When vacancy-assisted Li migration in NiAl (#221) (occupying the Al lattice site, associated with a missing Al atom) is calculated with PBEsol on r2SCAN geometries (remark: not checked against measurements; an upper bound; activation energies built on it missed their lab check), the migration barrier (in all three dimensions) is 2.11 eV and the top of the highest hop in which the guest moves (above the lowest guest-vacancy pair) is 1.69 eV.

We ran PBEsol on r2SCAN geometries on vacancy-assisted Ru migration in Ta2AlC (#194) (occupying the Al lattice site, associated with a missing Al atom) (remark: not checked against measurements; activation energies built on it missed their lab check) and found that its migration barrier (within the (001) plane) is 0.95 eV and its top of the highest hop in which the guest moves (above the lowest guest-vacancy pair) is 0.95 eV.

When diffusion of interstitial Pt in 2H-AlN (path: the lowest for long-range travel within one plane, charge 0) is calculated with GGA-PBEsol (remark: not checked against measurements), the migration barrier is 1.26 eV, the migration volume (positive if pressure raises the barrier) is 2.9 Å³, the slope of the migration barrier with tensile biaxial strain in the (001) plane is 4 meV/%, the slope of the migration barrier with tensile strain under uniaxial stress along [100] (minimum over orientations) is -6 meV/% and the slope of the migration barrier with tensile strain under uniaxial stress along [100] (maximum over orientations) is 5 meV/%.

We ran r²SCAN on diffusion of the interstitial N in bulk CsCl-type IrAl (remark: not checked against measurements) and found that its migration barrier is 0.48 eV.

We ran r²SCAN on Co migration by the interstitial mechanism in Nb (Im-3m) (remark: not checked against measurements; activation energies built on it missed their lab check) and found that its migration barrier (in all three dimensions) is 0.05 eV.

We ran optB86b-vdW on r2SCAN geometries on Ru migration by the interstitial mechanism in Ti2N (P42/mnm) (remark: not checked against measurements; a lower, disordered structure isn't counted) and found that its migration barrier (along [001]) is 0.14 eV, its migration barrier (in all three dimensions) is 2.14 eV and its solution energy at the highest saddle (against bulk Ru) is 4.40 eV.

We ran RPBE on V_Lu at the Si-terminated (110) surface of CrB-type LuSi (most stable termination, unreconstructed) (remark: the same calculation in r2SCAN missed its lab check on pure metals' adatoms; its lowest form is 2 × Si vacancy plus Lu vacancy plus 2 × Si adatom; a lower path may exist; a lower form of the defect may exist; uses lower magnetic states in which it wasn't relaxed) and found that its migration barrier (along [001]) is 1.91 eV, its activation energy of diffusion, formation plus migration (along [001], stoichiometric crystal at 300 °C) is 3.19 eV, its migration barrier counted from the lowest metastable state on its path (along [001]) is 1.20 eV, its migration barrier (across [001]) is 3.81 eV, its activation energy of diffusion, formation plus migration (across [001], stoichiometric crystal at 300 °C) is 5.10 eV and its saddle-point energy relative to the unreconstructed defect (across [001]) is 3.11 eV.

When Ni migration by the vacancy mechanism in TiN (Fm-3m) (on N's site, paired with a vacancy of N) is calculated with optB86b-vdW on r2SCAN geometries (remark: not checked against measurements; activation energies built on it missed their lab check), the migration barrier (in all three dimensions) is 2.78 eV and the top of the highest hop in which the guest moves (above the lowest guest-vacancy pair) is 1.51 eV.